Task: estimate the rev-vdW-DF2//r2SCAN+rVV10 result for iPrOH adsorbed on bare α-quartz SiO2(0001), closed by siloxane bridges (molecular adsorption, coverage 0.70 nm⁻²) (remark: not checked against measurements).
Answer: adsorbate binding energy Eb (more negative = stronger binding) -0.29 eV